First-principles data

Formula, Symmetry, Method, Calculated least direct gap [eV]
Li1 Mg3 O11 P3, "Pnma, #62", DFT-r2SCAN, 6.32